crystal & system & method & remark & core-level Mo 3d5/2 binding energy (from the Fermi level, calibrated to one measured line) [eV] & core-level Mo 3d5/2 binding-energy shift (relative to the substrate's own line) [eV] \\
\hline
Mo(110), with half a layer of O in threefold hollows (2×1) & surface Mo atom (bonded to O and 10 Mo, and to O and C of the adsorbate; 1.1 Å below the adsorbate-free surface's top heavy atom) beside intact adsorbed butanal, coverage 0.89 per nm² & RPBE ΔSCF on r2SCAN+rVV10 geometries & its lab check passed, but had no case like this & 228.28 & 0.39 \\